DFT results

| Formula | Symmetry | System | Theory | Remark | Result |
|---|---|---|---|---|---|
| Si<sub>3</sub>Ge:Te (P-4m2, [Te] = 7.5×10²⁰ cm⁻³, 2.08% of Si sites) | - | ordered alloy, periodic array of neutral dopants, site beside 2 Si and 2 Ge, at the undoped r2SCAN lattice, site symmetry mm2, no spin-orbit coupling | TASK on r²SCAN geometries | the same calculation in HSE06 missed its lab check; another form is close in energy, and other methods may prefer it | m*<sub>opt</sub> (undoped host, rigid bands, same electron concentration) 0.453 m₀; unscreened plasma energy of the undoped host in the rigid-band approximation at the same electron concentration 2.14 eV |
| NbSi2 | P6222 | free-standing 0.48 nm diameter [2-1-10] nanowire, 6 atoms per repeat, as Nb2Si4 | r2SCAN meta-GGA | partly reconstructed from the ideal cut | Fermi-level density of states D(E<sub>F</sub>) after broadening (E<sub>F</sub> lying in the energy gap) 0.0229 states/(eV atom) |
| a-InGaZnO<sub>4</sub> | - | O atom (bonded to 1 In, 1 Ga and 2 Zn; 3.38 Å from the defect) at an O vacancy (charge 0; the missing O was bonded to 2 Ga and 1 Zn; nearest metals In at 2.1 Å, Zn at 2.1 Å, Ga at 2.2 Å, Ga at 2.9 Å and In at 3.2 Å) | r2SCAN meta-GGA | such values missed their lab check; a learned potential made the glass | nuclear quadrupole coupling constant C_Q of ¹⁷O -2.39 MHz; electric field gradient asymmetry parameter 0.24 |
| the gas-phase dissociative ionization e⁻ + GeMe3(NMe2) → GeMe3 + NMe2⁺ + 2 e⁻ | - | - | PBE0-D3(BJ)//ωB97X-D3(BJ) | not checked against measurements; a ground state's spin is unsure; the ion is taken intact, though it has a lower isomer | thermodynamic threshold (T = 0 K) 11.76 eV |
| hydroxylated bixbyite In<sub>2</sub>O<sub>3</sub>(111) surface with a bridging OH density of 3.4 nm⁻² | - | reaction O-ZnEt* + H2O → O-Zn(OH)* + C2H6 (co-reactant's ligand exchange; following O-H* + ZnEt2 → O-ZnEt* + C2H6; the grafted Zn is bonded to one O and one OH of the surface), in-plane supercell area 1.78 nm² | transition-state theory on ωB97M-V//r²SCAN+rVV10 | r2SCAN+rVV10 missed its lab check on barriers | log10 of the rate constant in s⁻¹ from the adsorbed state at 400 °C 3.5 |
| TiN(100) (bare) versus OH-terminated a-SiO<sub>2</sub> at 4.1 per nm² | - | initial uptake of (1-ethyl-1,4-cyclohexadiene)(ethylbenzene)ruthenium after the inhibitor pyridine (100 Pa; a full layer wherever it stays), precursor partial pressure 10 Pa | transition-state theory on optB88-vdW//r²SCAN+rVV10 (no better than guessing on published processes) | r2SCAN+rVV10 missed its lab check on sticking probabilities; first steps on ideal surfaces, not a film's selectivity; one patch of a glass that a learned potential made; the reference surface relaxed to a lower form; the slab has a lower form; this approach missed its lab check on selectivity; uptake on SiO2 is rough; uptake on TiN(100) may be too low | log₁₀ of the uptake-rate ratio of TiN(100) to SiO<sub>2</sub> at 150 °C -68.8 |
| an O vacancy in amorphous Ga2O3 | - | 180-atom sample no. 7, Fermi level at the conduction band minimum, against ½O2 | r2SCAN meta-GGA | a learned potential made the glass; not checked against measurements; corrected for the glass's own relaxation | sum of the lowest formation energy and the long-range migration barrier, charge +2 4.37 eV |
| gas-phase reaction Sr(OtBu)2 → Sr(OtBu) + OtBu | - | - | a collision-limit estimate on r²SCAN-D4//PBE0-D3(BJ) | not checked against measurements | log₁₀ of the upper-bound high-pressure-limit rate coefficient in s⁻¹ at 200 °C -22.8; log₁₀ of the upper-bound high-pressure-limit rate coefficient in s⁻¹ at 300 °C -15.6; log₁₀ of the upper-bound high-pressure-limit rate coefficient in s⁻¹ at 400 °C -10.6 |
| Ga vacancy (V_Ga) in an unsupported GaS monolayer | - | - | rev-vdW-DF2 | such values missed their lab check | charge-state transition level (+/2+) referenced to the VBM -0.92 eV; charge-state transition level (+/2+) under the CBM 3.35 eV; CTL (+2/+1) w.r.t. vacuum -7.37 eV; charge-state transition level (-/+) referenced to the VBM 0.54 eV; charge-state transition level (-/+) under the CBM 1.89 eV; CTL (+1/-1) w.r.t. vacuum -5.91 eV |
| monoclinic HfO<sub>2</sub> | P2<sub>1</sub>/c | hydrogen–carbon defect pair (H<sub>i</sub>–C<sub>O</sub>), 3-fold Hf-coordinated O site, mean distance 2.08 Å, total magnetic moment 0 μB for q = +3 and 1 μB for q = +2, metastable configuration for q = +2 | DD-r²SCAN | it has rearranged away from the named sites; one charge is never the lowest (negative U) | generalised configuration coordinate offset ΔQ between the +3 and +2 charge states 3.53 amu^½ Å; max. atomic displacement, +3/+2 0.28 Å |
| Hf<sub>0.5</sub>Zr<sub>0.5</sub>O<sub>2</sub> doped with 12.5% Nb (cation-site basis) in the polar orthorhombic Pca2_1 phase, with 3.12% cation vacancies (cation-site basis) as charge compensation | - | mechanically free, single Zr<sub>14</sub>Hf<sub>13</sub>Nb<sub>4</sub>O<sub>64</sub> SQS, monodomain, long axis as 1, polarization as 3, sign of P taken from the fluorite reference | DFT-LDA | not checked against measurements | piezoelectric tensor component d<sub>33</sub> -2.8 pm/V; piezoelectric tensor component d<sub>31</sub> -2.2 pm/V; piezoelectric tensor component d<sub>32</sub> -2.3 pm/V; piezoelectric tensor component d<sub>15</sub> -2.2 pm/V; piezoelectric tensor component d<sub>24</sub> 7.5 pm/V; film piezoelectric modulus d33,f under substrate clamping, along c -4.30 pm/V |
| hexagonal La2O3 | P-3m1 | vacancy of O, charge -2, spin 1, on the O site with 4 La at a mean 2.39 Å, about C3v symmetry, nucleus: O with 6 La at 2.64 to 2.84 Å, 5.19 Å from the atom with the most spin, mean of 3 alike | PBEsol on HSE06 geometries | - | isotropic hyperfine parameter a for ¹⁷O 1.40 MHz; oxygen-17 anisotropic hyperfine constant b, defined by A∥ = a + 2b 0.07 MHz; eQV_zz/h at the ¹⁷O nucleus 0.57 MHz; integrated spin magnetization in the atom's Voronoi volume -0.002 electrons |
| TiN(111) with a mixed O/OH termination (O:OH = 2:1) filling all sites of the next N layer | - | surface O atom (bonded to 3 Ti, and to Zr of the adsorbate; 0.1 Å above the adsorbate-free surface's top heavy atom) beside intact adsorbed ZrCl4, adsorbate coverage of 1.08 per nm² | r²SCAN+rVV10 | an idealized termination | min. O-Ti bond distance 2.13 Å; longest O–Ti bond length 2.14 Å; O–Zr bond length to the adsorbate 2.04 Å |
| Ru | P6<sub>3</sub>/mmc | compressed along the [2-1-10] axis, cell otherwise free to relax | r2SCAN meta-GGA | - | ε<sub>trans</sub> along [0001] at ε<sub>axial</sub> = −12% 3.0 % |
| complex of TaCl<sub>4</sub> with SiH<sub>3</sub>Cl produced in the gas-phase abstraction reaction between TaCl<sub>5</sub> and SiH<sub>3</sub> | - | spin doublet | PBE0-D3(BJ)//ωB97X-D3(BJ) | not checked against measurements; strong spin-orbit coupling is left out | enthalpy minus the summed enthalpies of the isolated reactants, all at 298 K -114.3 kJ/mol |
| wurtzite GaN alloyed with Li and Si at 8.33% and 16.7% of the cation sites, respectively | - | σ = 0, single SQS configuration, Ga<sub>36</sub>Si<sub>8</sub>Li<sub>4</sub>N<sub>48</sub> | r2SCAN meta-GGA | not checked against measurements | a-axis lattice constant 3.143 Å; cell length c 5.116 Å |
| breaking of the Si-Sn bond in a cluster model of SiGeSn, SiH<sub>2</sub>(OH)-SnH<sub>3</sub>, on reaction with HF in the aqueous phase | - | associative pathway, 3 additional explicit waters, etchant concentration 1 mol/L | r²SCAN-D4/SMD//B3LYP-D4 | this method missed its lab check; in ωB97M-V/SMD it lies below a neighboring minimum, so is no barrier from that side | ΔG‡(TS1) relative to separated reactants (Si–F formation + 2 H transfers, 25 °C) 45.6 kJ/mol; Gibbs free energy of TS2 (2 H transfers) relative to the separated reactants at 25 °C 42.9 kJ/mol |
| amorphous indium tin oxide (In:Sn = 9:1 in atomic ratio) with interstitial hydrogen | - | total charge -1, r(H–In)₁ = 1.79 Å, r(H–In)₂ = 1.98 Å, r(H···O) = 2.46 Å to the nearest O | r2SCAN meta-GGA | a learned potential made the glass; this method's wavenumbers just missed their lab check | top harmonic frequency among the H vibrations 1718 cm⁻¹; Bader charge of the hydrogen atom -0.44 e |
| the gas-phase ion-pair formation e⁻ + Ru(PF3)4 → Ru(PF3)3⁺ + PF3⁻ + e⁻ | - | - | r²SCAN-D4//ωB97X-D3(BJ) | not checked against measurements | thermodynamic threshold (T = 0 K) 9.48 eV |
| bare Pt(111) | - | one impact of a neutral 6.8 eV Xe atom, incident at 45° from the normal, on a line that passes 1.31 Å from Pt at the top and 1.61 Å from Pt at the top, slab at 0 K, at the moment of the greatest force on the projectile | RPBE on r²SCAN geometries | not checked against measurements; one trajectory, not a mean | potential energy relative to the slab at rest and the projectile at infinity 3.49 eV |
| Al(N(CH3)2)(acac) adsorbed on Al/Ni-terminated NiAl(110) | - | acac: acetylacetonate | rev-vdW-DF2 | - | net Bader charge of the adsorbate 0.44 e; ΔWF on adsorption, 1.64 nm² per adsorbate -1.06 eV; largest harmonic frequency of the adsorbed species 3119 cm⁻¹ |
| gas-phase dissociative electron attachment e⁻ + Ag(MeCp) → Ag⁻ + MeCp | - | - | r²SCAN-D4//ωB97X-D3(BJ) | not checked against measurements | thermodynamic threshold (T = 0 K) 0.15 eV |
| Si(110) surface with each topmost Si atom capped by one hydrogen atom | - | reaction Si-H* + SnCl4 → Si-Cl* + SnHCl3, in-plane cell area 1.25 nm² | rev-vdW-DF2//r²SCAN+rVV10 | r2SCAN+rVV10 missed its lab check on barriers | activation barrier relative to the adsorbed state 1.26 eV; energy of the transition state with respect to the separated reactants 0.92 eV |
| As2 Se3 | C2/m | sodium atom occupying an arsenic lattice site (Na<sub>As</sub>), Wyckoff position 4i, 3-fold coordinated by Se at 2.47 Å on average, chemical potentials chosen to minimize the formation energy, μ_Na = -2.25 eV and μ_As = -0.31 eV referenced to the elements | r²SCAN+rVV10 with HSE06 band edges | not converged with the cell's size; not checked against measurements | defect formation energy at the valence band maximum (q = 0) 0.93 eV; defect formation energy at the valence band maximum (q = -2) 1.35 eV; defect formation enthalpy with the Fermi energy at midgap 0.29 eV |
| Si2 Ta1 | P6<sub>2</sub>22 | germanium atom occupying a tantalum lattice site (Ge<sub>Ta</sub>), rich conditions defined by equilibrium with the elemental solids or by vacancy formation energies falling to zero, other intermetallic or compound phases disregarded | r2SCAN meta-GGA | not checked against measurements | Ge impurity formation energy in the Ta-rich limit, referenced to bulk Ge 5.29 eV; Ge impurity formation energy in the Si-rich limit, referenced to bulk Ge 3.91 eV |
| fluorine–bismuth neutral-atom pair in isolation | - | b = 0 trajectory on the lowest electronic state found, as a function of relative translational energy | scalar-relativistic r²SCAN | not checked against measurements; lacks spin-orbit coupling, which matters here | distance of closest approach at 1 eV 1.561 Å; distance of closest approach at 3 eV 1.508 Å; distance of closest approach at 10 eV 1.388 Å; distance of closest approach at 30 eV 1.219 Å; distance of closest approach at 100 eV 0.986 Å |
| clean tungsten (110) surface | - | reaction MoCl5 → MoCl4* + Cl* at a full inhibitor layer of acetic acid (bound by AcOH → C2H3O2* + ½ H2; 7.4 per nm²), less one molecule per cell,, surface cell area 1.48 nm², p = 10 Pa | transition-state theory on optB88-vdW//r²SCAN+rVV10 | not checked against measurements; a product has no bond to the surface, and might desorb; each molecule is taken to wait as the bound ion; the adsorbed precursor is ionized, so this holds only at about one per cell; the inhibitors move aside, over an unknown barrier; the product can fall back, so it assumes a further step that takes 1 s; with estimated vibrations | log10(net TOF / s⁻¹) at 250 °C, without competing reactions -4.1; log10(net TOF / s⁻¹) at 400 °C, without competing reactions -3.6; log10(net TOF / s⁻¹) at 550 °C, without competing reactions -5.1 |
| V_N defect in the interface region of Si<sub>3</sub>N<sub>4</sub> on Si(001) | - | d = 2.1 Å into a-Si<sub>3</sub>N<sub>4</sub> from interface 1, 3 Si nearest neighbors, E<sub>F</sub> − E<sub>V</sub>(Si) = 0, N<sub>2</sub>-molecule chemical potential | r2SCAN meta-GGA | one site in one model; not checked against measurements | E<sub>form</sub>(q = +1) 3.59 eV; E<sub>form</sub>(q = 0) 3.90 eV; E<sub>form</sub>(q = -1) 4.89 eV |
| monoclinic ZrO<sub>2</sub> | - | tungsten atom occupying a zirconium lattice site (W<sub>Zr</sub>), total spin moment of 0 μB in the +2 charge state and 1 μB in the +1 charge state | HISS | such values missed their lab check | Franck–Condon shift d<sub>FC</sub> in charge state +2, from the geometry of charge state +1 0.98 eV; Huang–Rhys factor in charge state +2, starting from the geometry of charge state +1 16; accepting-mode phonon energy ħΩ for charge state +2, along the +2/+1 configuration coordinate 56 meV; Franck–Condon shift d<sub>FC</sub> in charge state +1, from the geometry of charge state +2 1.02 eV; Huang–Rhys factor in charge state +1, starting from the geometry of charge state +2 17; accepting-mode phonon energy ħΩ for charge state +1, along the +2/+1 configuration coordinate 55 meV |
| HfF<sub>4</sub> adsorbate on a bare α-MoO<sub>3</sub>(010) slab | - | 0.77 intact molecules per nm² | HSE06-D3//r²SCAN+rVV10 | not checked against measurements | E<sub>ad</sub> (negative values indicate attraction to the surface) -0.70 eV |
| the reaction Ta(HN(CH3)2)(NH)* → Ta(NH)* + HN(CH3)2* on N-terminated ε-TaN(10-11) | - | - | harmonic transition-state theory on rev-vdW-DF2 | this method missed its lab check on barriers; the barrier may be too low, as DFT didn't follow the whole path; the barrier may be far too high, as the path may not begin at the reactant's lowest pose | log10(k<sub>f</sub>/s⁻¹) at 200 °C 1.3; log10(k<sub>f</sub>/s⁻¹) at 300 °C 3.4; log10(k<sub>f</sub>/s⁻¹) at 400 °C 4.8; log10 of the reverse reaction rate per site in s⁻¹ at unit coverages and 300 °C 1.6 |
| the transition state of the gas-phase reaction Si(CH3)3(N(CH3)2) + Si(NH2)(OSiH3)3 → Si(CH3)3(NHSi(OSiH3)3) + HN(CH3)2 | - | singlet path; second reactant: a molecular model of an amino group on oxide; surface modeled: silicon oxynitride | ωB97X-D3(BJ) | - | length of the breaking Si–N bond 1.91 Å; Mayer bond order of the scissile silicon–nitrogen bond 0.73; length of the breaking H–N bond 1.69 Å; Mayer bond order of the scissile hydrogen–nitrogen bond 0.16; bond-forming Si···N distance 2.42 Å; BO_Mayer(Si–N) of the forming bond 0.33 |